Simulation summary

Crystal; Symmetry; System; Theory; Remark; Highest optical phonon frequency at Γ [cm-1]
rock-salt ZrN; Fm-3m; -; PW91; without LO-TO splitting; 476
Al6PAs2Sb3; Pm; -; PBEsol; without LO-TO splitting; 393
TlAlPAs; Pmm2; -; PBEsol; without LO-TO splitting; 401
ordered SrBr1.5I0.5; P-6m2; +2.25% biaxial strain in the (10-10) plane; LDA; without LO-TO splitting; 162